According to HSE06-D3(BJ) on r2SCAN+rVV10 geometries, a parallel bilayer of CdI2-type ZnCl2 on GaS midway between AbbA BcA and AbbA CaB stacking (stacking notation starts at the bottom, capitals mark anions, common in-plane lattice imposed on the layers) (remark: not checked against measurements; sensitive to the layer spacing, which this method didn't relax) has a total energy with respect to AbbA BcA stacking of 12.82 meV per unit cell.